DFT results

tetragonal (P42/nmc) HfO2 with Sr on 6.25% of the cation sites and Ta on 12.5% of the cation sites, stress-free, one quasi-random Hf26Ta4Sr2O64 cell; r2SCAN+rVV10 (remark: the tetragonal cell is distorted, and is tetragonal only on average); average AIM (Bader) charge of Ta: 3.03 e; average AIM (Bader) charge of Hf: 2.73 e; average AIM (Bader) charge of Sr: 1.59 e; average AIM (Bader) charge of O: -1.35 e
α-aluminum(III) oxide, Hg_Al, charge 0, spin 1/2, about C1 symmetry, nucleus: Hg with 6 O at 2.05 to 2.31 Å, part of the defect, 2.2 Å from the atom with the most spin; PBEsol on HSE06 geometries (remark: the isotropic part lacks core polarization); ¹⁹⁹Hg isotropic hyperfine parameter a: -569 MHz; anisotropic ¹⁹⁹Hg hyperfine constant b (A∥ = a + 2b): 136 MHz
hydroxylated wurtzite ZnO(0001) surface with 5.6 OH per nm² in bridge sites, surface O atom (bonded to H and 2 Zn; accepting an H bond from O; 0.2 Å above the adsorbate-free surface's top heavy atom) beside the adsorbed product of the step O-H* + In(NMe2)3 → O-In(NMe2)2* + HNMe2, coverage 0.92 × 10¹⁴ cm⁻²; r2SCAN ΔSCF on r2SCAN+rVV10 geometries (remark: its lab check passed, but had no case like this; the slab has an unscreened polarization field; the slab's own field lowers the top's lines by roughly 0.2 eV against the substrate's; the product may have lower forms); initial-state O 1s chemical shift referenced to the substrate signal: 0.26 eV
vitreous AlN, reaction Al-N + H2S → Al-SH + H-N of one molecule with one Al-N bond, site: one bond selected for low TS energy, length: 1.84 Å, attacked Al neighbours: 4 N, leaving N neighbours: 4 Al, angles to the bond at N: 87°, 119°, 125°; r2SCAN+rVV10 (remark: a learned potential made the glass; other bonds change too; the attacked bond doesn't fully break); ΔZPE‡ relative to the separated gas molecule and glass host: 0.09 eV; reaction-energy zero-point correction ΔZPE (free gas and pristine glass as reference): 0.21 eV
amorphous form of GaF3, reaction Ga* + 3 F* + 3 HCOOH(g) → Ga vacancy + Ga(HCOO)3(g) + 3 HF(g) at a top Ga atom (originally bonded to 5 F), surface area of 1.39 nm² per cell; ωB97M-V//r2SCAN+rVV10 (remark: r2SCAN+rVV10 missed its lab check on which materials etch; one site of one small amorphous model); overall reaction energy per atom removed: 2.33 eV
α-cristobalite SiO2(101) with 4.9 single silanols per nm², band of the antisymmetric O-C stretch of CH bonded to two O (one mode per cell) at the reacting site after the step O-HfCl3* + HCOOH → O-HfCl2(O2CH)* + HCl (earlier: HfCl4 binds at O-H and loses Cl as HCl), 1.6 nm² cell; PBEsol (remark: another conformer than in r2SCAN+rVV10; the product may have lower forms); average length of the stretching bonds: 1.260 Å
Cu (copper) (space group Fm-3m, #225), Rh_Cu–F_Cu defect pair, supercell size: 108 sites; r2SCAN; Rh–F distance in the lowest-energy configuration found: 4.02 Å
amorphous In-Zn-O with In:Zn = 1:2, Zn atom (bonded to 4 O; 3.40 Å from the defect) at an O vacancy holding one H (charge -1; as H on metal; the missing O was bonded to 3 Zn; nearest metals Zn at 1.7 Å, Zn at 1.7 Å, Zn at 2.8 Å, Zn at 3.1 Å and In at 3.1 Å); r2SCAN (remark: not checked against measurements; a learned potential made the glass; it may ionize in a larger cell; metals trap two of the electrons, and in HSE06 such forms are almost never as stable as charge +1; includes a lasting rearrangement of the glass; without the cell's charged background, about 0.2 eV higher per unit of positive charge; with the core hole its sign may differ); Zn 1s binding energy shift in the initial-state approximation, relative to the Zn mean in the pristine film: -0.07 eV; change in the atom's initial-state Zn 1s binding energy on introducing the defect: -0.10 eV
4H-carborundum (space group P6_3mc, #186), Be_Si-Cl_C complex, C on h and Si on k, m = 0 μB at charge +1, m = 1 μB at charge 0, q = +1 in a metastable configuration; r2SCAN + one-dimensional multiphonon theory with HSE06 coupling (remark: depends on the cell's size; the carrier changes its orbital on the way; from an extrapolated curve; near or past the s-wave limit, so it only shows fast capture; such values missed their lab check badly, and real capture can be far faster); direct nonradiative multiphonon electron capture cross section at T = 300 K, initial charge state +1: 2.3e-13 cm²
amorphous In-Ga-O with In:Ga = 2:1, Ga atom (bonded to 4 O; 2.60 Å from the defect) at interstitial H (charge -1; as a hydroxyl; nearest metals In at 2.5 Å, Ga at 2.6 Å, In at 2.6 Å, In at 2.7 Å and In at 3.3 Å); r2SCAN (remark: such values missed their lab check; a learned potential made the glass; metals trap two of the electrons, and in HSE06 such forms are almost never as stable as charge +1); C_Q (e²qQ/h) of ⁷¹Ga: 15.3 MHz; quadrupole asymmetry parameter η: 0.29
bare (111)-oriented rhodium surface, I atom (in I3Ti; bonded to Ti, and to Rh of the surface) of reacted TiI4 (split into I3Ti (on Rh) and I (on Rh)), coverage 1.01 × 10¹⁴ cm⁻²; r2SCAN ΔSCF on r2SCAN+rVV10 geometries (remark: its lab check passed, but had no case like this; other products may be lower); binding energy of the I 3d5/2 photoemission line (zero at the Fermi level, calibrated using one measured line): 619.50 eV
polar orthorhombic (Pca21) HfO2 with S on 3.12% of the anion sites, free of stress, Hf32O62S2 per cell, coherent 180° polarization switching through the tetragonal (t) phase; LDA (remark: not checked against measurements; the tetragonal structure is distorted); energy barrier to polarisation reversal, ΔE_b: 106.2 meV per formula unit; total energy change on polarization reversal with the dopant configuration frozen: 0.0 meV per formula unit; P_sp (half the switching charge along c): 62.0 μC/cm2
amorphous Al2O3 layer between (110)-oriented tungsten electrodes with an additional 6.2 oxygen atoms per square nanometre, W atom (bonded to 1 O at 2.24 Å and 10 W at 2.65 to 3.28 Å; bonded to the added W; in the electrode's outer plane) at W on Al's site (2.4 Å into the amorphous Al2O3 from the electrode's outer plane) in a stack; r2SCAN (remark: one small model of the interface; the stack has a lower, rebuilt form; includes a wider rearrangement of the stack); tungsten net charge from Bader partitioning of the ground-state density: 0.39 e
hydrogenated amorphous silicon, with 10% H (modelled as H12Si108), reaction Si-Si + HCl → Si-Cl + H-Si of one molecule with one Si-Si bond, at one 2.41 Å bond picked as typical, with the attacked Si bonded to 4 Si, and the leaving Si to 4 Si at angles of 90°, 107° and 118° to the bond, with the molecule beside it, before it reacts; r2SCAN+rVV10 (remark: a learned potential made the glass); atoms-in-molecules (AIM) charge on the Si undergoing attack: 0.06 e; Bader effective charge of the departing Si atom: 0.04 e; Bader charge on the Cl atom of the molecule: -0.48 e; atoms-in-molecules (AIM) net charge of the transferred hydrogen: 0.20 e
CF4 adsorbed on fluorinated anatase TiO2(101), with 5.2 terminal F and 5.2 bridging F per nm², molecular adsorbate, areal density 0.86 nm⁻²; r2SCAN+rVV10; smallest interatomic distance between non-bonded adsorbate F and surface Ti atoms: 3.70 Å; largest C-F bond length change, adsorbed minus free molecule: 0.007 Å
CO on Se's site in free-standing monolayer 1T-PtSe2; r2SCAN+rVV10 with spin–orbit coupling (remark: an unsure charge correction; such values missed their lab check); ε(+/2+) − E_v: -0.91 eV; E_c − ε(+/2+): 2.31 eV; Fermi-level position of the +2/+1 charge-state transition, with the vacuum level as zero: -6.66 eV